Calculated properties

Calculations on Sr(OH)2·H2O (Pmc21) with r2SCAN+rVV10 and r2SCAN (remark: signs depend on the cell's orientation) yield a d15 coefficient of -2.7 pC/N, a d24 coefficient of -16.0 pC/N, a d31 coefficient of -0.2 pC/N, a d32 coefficient of -3.7 pC/N and a d33 coefficient of 4.9 pC/N.

With DFT-r2SCAN, we obtain for silver selenate (Ag₂SeO₄) (I4̄2m, no. 121) an average phonon frequency of the Ag atoms of 82 cm-1, an average phonon frequency of the Se atoms of 315 cm-1 and an average phonon frequency of the O atoms of 411 cm-1.